Computed values

We ran r2SCAN with HSE06 band edges on P on Si's site in Ag2MgSiS4 (space group I-4) and found that its emission FWHM at room temperature for hole capture in charge state 0 is 0.50 eV.
We ran r2SCAN with HSE06 band edges on the Mg_Al defect in cubic AlN (space group F-43m, no. 216) (remark: further charges may be stable) and found that its luminescence band width at room temperature for capture of an electron by the defect with charge 0 is 0.56 eV.